DFT results

crystal; symmetry; functional; calculated band gap [eV]; experiment
zavaritskite (BiOF); -; r2SCAN; 3.77; band gap = 3.6 eV (matlockite (PbFCl) type)
Al7 Na2 P9 Zn2; R3m; HSE06; 1.92; -
LaAcO2Te; Cmcm; HSE06; 2.90; -
SnGeSi2As4; C2/m; r2SCAN+rVV10; 0.00; -
chalcopyrite-type ZnSnP₂; -; HSE06; 1.68; band gap = 1.66 eV (298 K, direct)
Br4 F2 Hf3 Mo4 N6 S8 Zr3; R3; HSE06; 2.27; -
Gd2O3; Pbca; HSE06; 5.21; Gd2O3 (Ia-3): band gap = 5.2 eV
Cu1 Se2 Ta1; Pnnm; r2SCAN+rVV10; 0.00; -
Bi2 Cr5 O18; C2; r2SCAN+rVV10; 1.86; -
TaVO4; I-4m2; HSE06; 1.76; -
GdAg8Hg16Ga7S32; P-42m; r2SCAN; 0.57; -
F6 Rb3 Y1; Ia3̄; HSE06; 7.78; -
O2 Se1; Pbca; G0W0 with spin-orbit coupling; 4.20; -
Ba7 Bi3; I4/mmm; r2SCAN+rVV10; 0.00; -
Bi2TiO5; P1; HSE06; 3.89; -
Bi4 Pb1 S7; P3̄m1; r2SCAN+rVV10; 0.93; -
Sr3(BO3)2; R-3c; HSE06; 6.41; -
Mn1 N32 Si14 Tc1; P1̄; r2SCAN; 1.51; -
Fe4 Hg1 Mn1; Cmcm; r2SCAN; 0.00; -
Mo6 N14 Ti9; P6₃/mcm; r2SCAN; 0.00; -
claudetite II (As₂O₃); -; HSE06; 5.15; band gap = 4.0 eV (monoclinic)
As2 Mg1 Ni4; P4₂/mnm; r2SCAN; 0.00; -
1T-RhTe₂; P3̄m1; r2SCAN+rVV10; 0.00; RhTe2 (pyrite type, Pa-3): band gap = 0 eV (a metal, no gap)
Bi2 C4 O6; C2/m; HSE06; 3.40; -
Mn3Al4Si3; Im-3m; r2SCAN; 0.00; -
Mg8 N40 Rh1 Ti31; P4/m; r2SCAN; 0.00; -
W26C27; Amm2; r2SCAN; 0.00; -
Ca1 Hf2 N3 O1 Sc1; P4/nmm; r2SCAN; 0.00; -
As1 Cs2 Li1 Mg1 Te1; P2₁/m; HSE06; 2.16; -
Zn2TiO4; Imma; HSE06; 3.27; Zn2TiO4 (cubic inverse spinel, Fd-3m): optical gap = 3.44 eV (direct Tauc plot, phase assigned within multiphase powder, diffuse reflectance Tauc plot)
ZnTiN2; P21; HSE06; 2.87; -
In1 Ir1 Mg1 O8 Te1 Zn1; P2₁; HSE06; 2.19; -